At the PBEsol+DMFT at 600 K with U = 6.7 eV, J = 0.82 eV and a fixed double counting, paramagnetic level, TiFeCoSn intermetallic (space group No. 166) (u: 6.7, j: 0.82, double counting: fixed, kelvin: 600) shows a DMFT bandgap E_g in the PM phase of 0.0 eV, an effective mass enhancement from dynamical mean-field theory of 2.1, a DMFT electronic specific heat coefficient per formula unit of 35.2 mJ/(mol K²), a maximum persistent local magnetic moment along one axis in the paramagnetic state (DMFT) of 0.7 Bohr magnetons and a largest equal-time local moment ⟨m_z²⟩^(1/2) from dynamical mean-field theory (DMFT) of 1.82 Bohr magnetons.
At the r2SCAN+U level, Co2O(AsO4) (space group No. 15) (remark: the magnetic order is undecided) shows a magnetic moment of 0.25 μB per atom.
According to r2SCAN meta-GGA, barium gold antimonide (Ba5AuSb3) (space group No. 193) has a V/N of 39.5 Å³/atom.
At the HSE06 hybrid DFT level, lanthanum magnesium beryllium hydride (LaMgBeH7) (space group No. 1) shows a calculated direct band gap of 4.38 eV.
At the DFT (PBE) level, lanthanum platinum arsenide (La5Pt2As) (space group No. 140) shows a calculated band gap E_g of 0.00 eV.
At the r2SCAN meta-GGA level, ZrO2 (space group P42/nmc) shows a magnetic moment of 0.00 μB per atom.
At the r2SCAN meta-GGA level, yttrium iron boride (YFe2B2) (space group No. 139) (remark: the magnetic order is undecided) shows a magnetic moment of 0.59 μB per atom.
At the r2SCAN meta-GGA level, La3Pd2Au2Zn4 intermetallic (space group No. 71) shows a theoretical density of 9.19 g/cc, an energy relative to competing phases of -5 meV atom⁻¹, an atomisation energy per atom of 3.69 eV atom⁻¹ and a N(E_F) of 0.58 per eV per atom.
According to a fit to the RPA's screening (on r2SCAN's bands), Sb2SeS2 (space group Pnma) has a screening parameter of 1.22 Å⁻¹.
According to r2SCAN meta-GGA, Cu2GeTe3 (space group Cc) has a V/N of 26.8 Å³/atom.
At the HSE06 hybrid DFT level, Cs2KGaF6 (space group Fm-3m) shows a calculated direct band gap of 8.50 eV, a theoretical density of 4.36 g/cc and an energy relative to competing phases of -29 meV atom⁻¹.
According to r2SCAN meta-GGA, ThCoIn intermetallic (space group No. 62) (nonmagnetic calculation) has a V/N of 21.0 Å³/atom.
According to r2SCAN meta-GGA, potassium sodium rhodium arsenide (KNaRh4As4) (space group No. 123) has a modulus of elasticity in shear of 19 GPa and an E-modulus of 51 GPa.
At the PBEsol+DMFT at 600 K with a fixed double counting, paramagnetic level, potassium thallium titanium sulfide (KTlTi2S4) (space group No. 166) (double counting: fixed, kelvin: 600) shows a DMFT bandgap E_g in the PM phase of 0.0 eV, an effective mass enhancement from dynamical mean-field theory of 1.5, a DMFT electronic specific heat coefficient per formula unit of 28.8 mJ/(mol K²), a maximum persistent local magnetic moment along one axis in the paramagnetic state (DMFT) of 0.4 Bohr magnetons and a largest equal-time local moment ⟨m_z²⟩^(1/2) from dynamical mean-field theory (DMFT) of 1.53 Bohr magnetons.
According to DD-r2SCANH with spin-orbit coupling, rubidium yttrium chloride (Rb3YCl6) (space group No. 167) has a DD-r²SCANH direct–fundamental gap difference E_g,dir − E_g of 0.07 eV.
At the HSE06 hybrid DFT level, strontium holmium oxide (Sr3Ho4O9) (space group No. 155) (remark: 4f levels left out) shows a calculated band gap E_g of 4.91 eV.